According to DFT (PBEsol), tetragonal MnTi2Zr(110) surface (space group P4/mmm, #123) (6.4 Å thick) has a work function φ of 4.23 eV. According to SG4, orthorhombic Cu6Ag(110) surface (space group Immm, #71) (6.3 Å thick) has a work function φ of 4.66 eV.